Calculated properties

Task: estimate the r²SCAN+rVV10 result for α-In2Se3-prototype monolayer AlInS2Se (top to bottom S-In-Se-Al-S) (polar phase with the 4-coordinated metal on the bottom, coherent switching at fixed cell from the state with the 4-fold metal below and 6-fold above, s: path length over all atoms) (remark: not checked against measurements).
Answer: electrostatic potential step at s = 0.36 Å (vacuum above minus below) -1.87 V, electrostatic potential step at s = 0.72 Å (vacuum above minus below) -1.75 V, electrostatic potential step at s = 1.09 Å (vacuum above minus below) -1.57 V, electrostatic potential step at s = 1.45 Å (vacuum above minus below) -1.31 V, electrostatic potential step at s = 1.81 Å (vacuum above minus below) -0.95 V and electrostatic potential step at s = 2.19 Å (vacuum above minus below) -0.46 V